Relaxed structures from a DFT study of P on Ge's site next to P on Si's site in SiGe (F-43m); an ordered alloy

They can include metastable forms, forms that only their symmetry keeps from distorting, and reference structures, such as a clean host or a free molecule. Many lattices were held, and may come from another functional. Learned potentials proposed many of the starting structures, and made any amorphous part.

A supercell with the defect (107 Ge, 2 P and 107 Si atoms, charge +1, net moment 1 μB), relaxed in HSE06:
216
Lattice="-0.0001 0 -16.6403 16.6402 0 0.0001 0 -16.6402 0" pbc="T T T"
Ge 5.541 -16.636 -16.637
Ge 8.301 -13.847 -16.608
Ge 5.544 -11.09 -16.635
Ge 11.089 -11.089 -16.637
P 11 -16.546 -16.539
Si 1.387 -15.252 -15.252
Si 4.151 -12.474 -15.252
Si 15.23 -12.503 -15.253
Si 1.377 -9.711 -15.257
Si 6.928 -9.698 -15.252
Si 12.479 -9.705 -15.253
Si 4.165 -6.924 -15.257
Si 9.705 -6.934 -15.252
Si 15.252 -6.932 -15.258
Si 1.385 -4.159 -15.258
Si 6.957 -4.137 -15.254
Si 12.469 -4.145 -15.277
Si 4.158 -1.386 -15.253
Si 15.239 -1.375 -15.277
Si 12.397 -15.251 -15.248
Si 6.91 -15.241 -15.242
Si 9.694 -12.457 -15.242
Si 9.704 -1.303 -15.248
Ge 5.53 -13.856 -13.856
Ge 16.635 -13.87 -13.87
Ge 2.765 -11.09 -13.865
Ge 8.309 -11.076 -13.856
Ge 13.861 -11.096 -13.869
Ge 5.543 -8.312 -13.866
Ge 11.093 -8.318 -13.867
Ge 16.637 -8.319 -13.869
Ge 2.773 -5.544 -13.869
Ge 8.323 -5.542 -13.87
Ge 13.868 -5.532 -13.881
Ge 5.55 -2.768 -13.869
Ge 16.625 -2.774 -13.881
Ge 11.101 -2.736 -13.891
Ge 2.771 0 -13.867
Ge 13.83 -0.008 -13.891
Ge 8.297 -16.606 -13.843
Ge 11.058 -13.844 -13.845
Si 4.151 -15.252 -12.474
Si 15.231 -15.252 -12.501
Si 9.694 -15.241 -12.456
Si 1.38 -12.48 -12.48
Si 6.927 -12.474 -12.474
Si 12.478 -12.473 -12.473
Si 4.157 -9.704 -12.48
Si 9.705 -9.698 -12.474
Si 15.252 -9.709 -12.485
Si 1.388 -6.935 -12.485
Si 6.933 -6.927 -12.48
Si 12.479 -6.923 -12.491
Si 4.162 -4.158 -12.485
Si 15.252 -4.158 -12.483
Si 9.705 -4.138 -12.501
Si 1.376 -1.386 -12.491
Si 6.926 -1.385 -12.473
Si 12.478 -1.385 -12.471
Ge 5.542 -16.635 -11.089
Ge 11.089 -16.637 -11.089
Ge 2.765 -13.865 -11.09
Ge 8.308 -13.855 -11.076
Ge 13.861 -13.868 -11.096
Ge 5.542 -11.088 -11.089
Ge 11.088 -11.089 -11.089
Ge 16.636 -11.093 -11.093
Ge 2.772 -8.319 -11.094
Ge 8.318 -8.312 -11.09
Ge 13.865 -8.319 -11.102
Ge 0.002 -5.549 -11.1
Ge 5.546 -5.543 -11.093
Ge 11.093 -5.532 -11.108
Ge 2.772 -2.771 -11.102
Ge 8.321 -2.768 -11.095
Ge 13.868 -2.775 -11.092
Ge 16.626 0 -11.108
Si 1.377 -15.256 -9.711
Si 6.927 -15.251 -9.698
Si 12.479 -15.252 -9.705
Si 4.157 -12.48 -9.704
Si 9.704 -12.473 -9.698
Si 15.251 -12.484 -9.709
Si 1.387 -9.708 -9.709
Si 6.933 -9.703 -9.704
Si 12.48 -9.707 -9.708
Si 4.162 -6.933 -9.709
Si 9.709 -6.924 -9.711
Si 15.256 -6.938 -9.715
Si 1.392 -4.163 -9.716
Si 6.937 -4.158 -9.709
Si 12.481 -4.161 -9.71
Si 4.16 -1.387 -9.708
Si 9.705 -1.386 -9.705
Si 15.254 -1.387 -9.71
Ge 5.543 -13.865 -8.312
Ge 11.092 -13.866 -8.319
Ge 16.636 -13.869 -8.319
Ge 2.772 -11.093 -8.319
Ge 8.318 -11.089 -8.312
Ge 13.865 -11.101 -8.319
Ge 0 -8.323 -8.323
Ge 5.547 -8.319 -8.319
Ge 11.093 -8.322 -8.322
Ge 13.869 -5.554 -8.33
Ge 2.776 -5.547 -8.323
Ge 8.322 -5.543 -8.319
Ge 0.008 -2.776 -8.331
Ge 5.554 -2.771 -8.319
Ge 11.094 -2.774 -8.323
Ge 2.776 0.001 -8.322
Ge 8.319 0.001 -8.319
Ge 13.868 0 -8.324
Si 15.266 -4.172 -6.952
Si 4.164 -15.256 -6.924
Si 9.705 -15.251 -6.935
Si 15.253 -15.258 -6.932
Si 1.387 -12.484 -6.934
Si 6.932 -12.479 -6.927
Si 12.479 -12.49 -6.924
Si 4.161 -9.708 -6.934
Si 9.709 -9.711 -6.924
Si 15.256 -9.715 -6.938
Si 1.392 -6.939 -6.939
Si 6.938 -6.934 -6.934
Si 12.486 -6.941 -6.941
Si 4.168 -4.162 -6.938
Si 9.712 -4.159 -6.932
Si 1.394 -1.392 -6.941
Si 6.943 -1.386 -6.924
Si 12.484 -1.39 -6.941
Ge 13.868 -8.33 -5.553
Ge 0.006 -5.553 -5.553
Ge 11.095 -5.557 -5.558
Ge 2.784 -2.775 -5.554
Ge 13.879 -2.786 -5.573
Ge 0.011 -0.002 -5.558
Ge 11.095 -0.002 -5.558
Ge 2.772 -13.869 -5.543
Ge 8.322 -13.869 -5.542
Ge 13.868 -13.88 -5.534
Ge 0.001 -11.099 -5.548
Ge 5.546 -11.093 -5.543
Ge 11.093 -11.108 -5.532
Ge 2.776 -8.323 -5.548
Ge 8.322 -8.318 -5.542
Ge 5.553 -5.548 -5.548
Ge 8.334 -2.774 -5.534
Ge 5.562 0 -5.532
Si 1.384 -15.259 -4.159
Si 4.161 -12.484 -4.158
Si 15.251 -12.484 -4.159
Si 1.391 -9.715 -4.162
Si 6.937 -9.708 -4.158
Si 12.48 -9.71 -4.16
Si 15.265 -6.951 -4.172
Si 4.168 -6.938 -4.163
Si 9.712 -6.931 -4.159
Si 1.404 -4.171 -4.172
Si 6.937 -4.158 -4.158
Si 12.518 -4.188 -4.189
Si 4.163 -1.387 -4.16
Si 15.282 -1.425 -4.189
Si 6.956 -15.253 -4.138
Si 12.469 -15.276 -4.149
Si 9.706 -12.502 -4.138
Si 9.73 -1.376 -4.149
Ge 5.549 -13.868 -2.769
Ge 16.625 -13.882 -2.774
Ge 2.771 -11.101 -2.771
Ge 8.321 -11.095 -2.769
Ge 13.868 -11.093 -2.775
Ge 0.007 -8.33 -2.775
Ge 5.554 -8.318 -2.771
Ge 11.094 -8.323 -2.774
Ge 2.784 -5.553 -2.775
Ge 13.879 -5.572 -2.785
Ge 8.335 -5.531 -2.774
Ge 0.025 -2.785 -2.785
Ge 5.547 -2.774 -2.775
Ge 11.133 -2.807 -2.811
Ge 2.776 0 -2.775
Ge 13.901 -0.04 -2.811
Ge 11.102 -13.894 -2.736
Ge 8.348 -0.01 -2.736
P 12.545 -1.451 -1.46
Si 4.158 -15.252 -1.386
Si 15.239 -15.278 -1.377
Si 1.376 -12.491 -1.386
Si 6.928 -12.474 -1.386
Si 12.478 -12.473 -1.385
Si 4.161 -9.707 -1.387
Si 9.706 -9.705 -1.386
Si 15.254 -9.71 -1.387
Si 1.393 -6.94 -1.392
Si 6.944 -6.923 -1.386
Si 12.484 -6.941 -1.39
Si 4.163 -4.16 -1.387
Si 15.278 -4.185 -1.423
Si 9.732 -4.145 -1.377
Si 1.394 -1.39 -1.39
Si 6.926 -1.384 -1.384
Si 9.709 -15.255 -1.302
Ge 2.771 -13.867 0
Ge 13.828 -13.895 -0.009
Ge 16.625 -11.109 0
Ge 2.775 -8.322 0.001
Ge 8.32 -8.318 0
Ge 13.868 -8.324 0
Ge 0.009 -5.555 -0.001
Ge 11.096 -5.556 -0.003
Ge 5.563 -5.531 0
Ge 2.776 -2.774 0
Ge 13.896 -2.801 -0.041
Ge 8.349 -2.734 -0.009
Ge 0.009 -0.002 -0.002
